{"compound": "BaF2", "space_group": "Fm-3m", "system": "fluorite-type structure, in tension along [110], other stresses relaxed", "method": "DFT (r2SCAN)", "remark": "past the first instability in r2SCAN", "shortest interatomic distance d(Ba–F) at the highest stress for pairs that were neighbours before straining [Å]": 2.59, "largest separation of initially neighbouring barium and fluorine atoms at the highest stress reached [Å]": 3.09, "min. F-F distance at max. stress (neighbors defined at zero strain) [Å]": 2.87, "max. F-F interatomic distance at max. stress (zero-strain neighbor list) [Å]": 3.44}